First-principles data

CGe3Si2 (space group P3m1), under uniaxial strain of +3% in the [0001] direction, other dimensions fixed by r2SCAN-L => mean density of states in a window of roughly ±0.4 eV centred on EF 0.134 states/eV per atom
Br3Se (space group Cm), under 2 GPa by r2SCAN+D3(BJ) => volume 28.0 Å^3/atom
GaMn2Nb (space group Fm-3m), ferromagnetic by DFT-HSE06 => mean density of states in a window of roughly ±0.4 eV centred on EF 0.325 states/eV per atom, spin polarisation of the electronic states near the Fermi level -26.18 %, largest atomic spin magnetic moment 3.999 μB
TiSnPtS6 (space group P3m1) by rev-vdW-DF2 => volume 20.4 Å^3/atom